{"formula": "amorphous SiO2 with 4.1 OH per nm²", "case": "reaction O-[C3H9Si]* + WF6 → O-WF5* + [C3H9Si]F at a full inhibitor layer of (dimethylamino)trimethylsilane (bound by SiMe3(NMe2) + H* → SiC3H9* + C2H7N; 2.8 per nm²), less one molecule per cell,, 1.45 nm² cell, gas at 10 Pa", "xc": "transition-state theory on HSE06-D3(BJ)//r²SCAN+rVV10", "remark": "not checked against measurements; one patch of a glass that a learned potential made; the slab has a lower form; with estimated vibrations", "log10 of the site-normalised net rate (s⁻¹) at 250 °C, parallel reactions not considered": -17.0, "log10 of the site-normalised net rate (s⁻¹) at 400 °C, parallel reactions not considered": -13.3, "log10 of the site-normalised net rate (s⁻¹) at 550 °C, parallel reactions not considered": -10.9}
{"formula": "amorphous Si₃N₄ with surface densities of 4.3 NH₂ and 4.3 NH per nm²", "case": "reaction Si(OH)(OtBu)3 → C12H27O4Si* + H* (by O-H scission, opening one of the surface's Si-N bonds; Si(OH)(OtBu)3 = tris(tert-butoxy)(hydroxy)silane), 1.16 nm² cell, gas at 10 Pa", "xc": "transition-state theory on HSE06-D3(BJ)//r²SCAN+rVV10", "remark": "r2SCAN+rVV10 missed its lab check on sticking probabilities; a lower path may exist; crowded by its periodic images; its edge-sharing tetrahedra may be unusually reactive; one patch of a glass that a learned potential made; the product can fall back, so it assumes a further step that takes 1 s; the slab has a lower form", "log10 of the site-normalised net rate (s⁻¹) at 150 °C, parallel reactions not considered": 1.1, "log10 of the site-normalised net rate (s⁻¹) at 250 °C, parallel reactions not considered": 1.0, "log10 of the site-normalised net rate (s⁻¹) at 350 °C, parallel reactions not considered": -1.7, "log10 of the site-normalised net rate (s⁻¹) at 450 °C, parallel reactions not considered": -3.7}
{"formula": "a-Al₂O₃ with an OH site density of 7.2 sites/nm²", "case": "reaction O-H* + AlMe2(OiPr) → O-AlMe(OiPr)* + CH4 (AlMe2(OiPr) = isopropoxodimethylaluminium) at a full inhibitor layer of acetylacetone (enol) (bound by Hacac + OH* → C5H7O2* + H2O; 3.6 per nm²), less one molecule per cell,, 1.11 nm² cell, gas at 10 Pa", "xc": "transition-state theory on ωB97M-V//r²SCAN+rVV10", "remark": "not checked against measurements; one patch of a glass that a learned potential made; the slab has a lower form; with estimated vibrations", "log10 of the site-normalised net rate (s⁻¹) at 150 °C, parallel reactions not considered": 0.5, "log10 of the site-normalised net rate (s⁻¹) at 250 °C, parallel reactions not considered": 0.6, "log10 of the site-normalised net rate (s⁻¹) at 350 °C, parallel reactions not considered": 0.1}
{"formula": "clean ruthenium (0001) surface", "case": "reaction HfCp2Cl2 → C10H9Cl2Hf* + H* (by C-H scission; HfCp2Cl2 = dichlorobis(cyclopentadienyl)hafnium) at a full inhibitor layer of (dimethylamino)trimethylsilane (bound by SiMe3(NMe2) → SiC5H14N* + ½ H2; 1.9 per nm²), 1.57 nm² cell, gas at 10 Pa", "xc": "transition-state theory on r²SCAN+rVV10", "remark": "not checked against measurements; an unconfirmed saddle; assumes that the H is carried off; the inhibitors move aside, over an unknown barrier; with estimated vibrations", "log10 of the site-normalised net rate (s⁻¹) at 150 °C, parallel reactions not considered": 3.9, "log10 of the site-normalised net rate (s⁻¹) at 250 °C, parallel reactions not considered": 3.2, "log10 of the site-normalised net rate (s⁻¹) at 350 °C, parallel reactions not considered": 2.5}
{"formula": "clean tungsten (110) surface", "case": "reaction Mo(PhEt)2 → C16H19Mo* + H* (by C-H scission; Mo(PhEt)2 = bis(ethylbenzene)molybdenum) at a full inhibitor layer of pyridine (bound by pyridine → C5H4N* + ½ H2; 4.7 per nm²), less one molecule per cell,, 1.48 nm² cell, gas at 10 Pa", "xc": "transition-state theory on rev-vdW-DF2//r²SCAN+rVV10", "remark": "not checked against measurements; a spectator ligand has slipped on or left its metal; a structure isn't fully relaxed; assumes that the H is carried off; other bonds change too; the inhibitors move aside, over an unknown barrier; with estimated vibrations", "log10 of the site-normalised net rate (s⁻¹) at 150 °C, parallel reactions not considered": -1.5, "log10 of the site-normalised net rate (s⁻¹) at 250 °C, parallel reactions not considered": -1.8, "log10 of the site-normalised net rate (s⁻¹) at 350 °C, parallel reactions not considered": -2.0}
{"formula": "bare TiN(100) surface", "case": "reaction [C4H9O3P]H* + MoF6 → [C4H9O3P]MoF5* + HF at a full inhibitor layer of butylphosphonic acid (bound by BuPO3H2 → PC4H10O3* + ½ H2; 5.6 per nm²), less one molecule per cell,, 1.78 nm² cell, gas at 10 Pa", "xc": "transition-state theory on r²SCAN+rVV10", "remark": "not checked against measurements; from a constrained structure, not a true saddle; other bonds change too; the adsorbed precursor is ionized, so this holds only at about one per cell; the top may be a constrained point on the way into the layer; with estimated vibrations", "log10 of the site-normalised net rate (s⁻¹) at 250 °C, parallel reactions not considered": 4.2, "log10 of the site-normalised net rate (s⁻¹) at 400 °C, parallel reactions not considered": 4.1, "log10 of the site-normalised net rate (s⁻¹) at 550 °C, parallel reactions not considered": 4.1}
{"formula": "amorphous HfO2 with 6.7 OH per nm²", "case": "reaction OH* + FC6H4NH2 → C6H5FN* + H2O, 1.19 nm² cell, gas at 10 Pa", "xc": "transition-state theory on r²SCAN+rVV10", "remark": "this method missed its lab check on sticking probabilities; a lower path may exist; one patch of a glass that a learned potential made", "log10 of the site-normalised net rate (s⁻¹) at 150 °C, parallel reactions not considered": -5.1, "log10 of the site-normalised net rate (s⁻¹) at 250 °C, parallel reactions not considered": -2.4, "log10 of the site-normalised net rate (s⁻¹) at 350 °C, parallel reactions not considered": -1.6, "log10 of the site-normalised net rate (s⁻¹) at 450 °C, parallel reactions not considered": -0.9}
{"formula": "clean copper (111) surface", "case": "reaction Hf(OtBu)4 → C16H35HfO4* + H* (by C-H scission; Hf(OtBu)4 = tetrakis(tert-butoxo)hafnium) at a full inhibitor layer of pyridine (bound by pyridine → C5H4N* + ½ H2; 4.7 per nm²), less one molecule per cell,, 1.48 nm² cell, gas at 10 Pa", "xc": "transition-state theory on rev-vdW-DF2//r²SCAN+rVV10", "remark": "not checked against measurements; assumes that the H is carried off; with estimated vibrations", "log10 of the site-normalised net rate (s⁻¹) at 150 °C, parallel reactions not considered": -17.1, "log10 of the site-normalised net rate (s⁻¹) at 250 °C, parallel reactions not considered": -14.9, "log10 of the site-normalised net rate (s⁻¹) at 350 °C, parallel reactions not considered": -13.4}